Task: estimate the BLYP result for Fe7Ga (I4/mmm) (remark: doubtful: it includes the strain energy of another functional's geometry).
Answer: enthalpy of formation 0.04 eV atom⁻¹

Task: estimate the r2SCAN+rVV10 result for ordered W0.5Mo0.5Te2 (Amm2).
Answer: enthalpy of formation -0.18 eV atom⁻¹